Computed values

compound  space group  case  method  result
Zr2CoGa  P21/m  (010) surface, 7.5 Å film  r2SCAN+rVV10  average DOS within approximately ±0.2 eV of the Fermi level 0.879 states/eV per atom
CuGeTi  P6$_3$mc  (11-20) surface, 8.1-Å-thick slab  PET-OMAD-S (machine-learned potential)  surface energy 1.7 J/m2
BiIn$_2$Sb$_3$Te$_9$  P1  neutral Sb-on-In antisite (site 1 of 2), supercell of 30 atoms  SG4  average DOS within approximately ±0.4 eV of the Fermi level 0.277 states/eV per atom
AlGaSb$_2$  I-42d  (110) surface, 13.0-Å-thick slab  LDA  E$_{vac}$ − E$_{CBM}$ 4.2 eV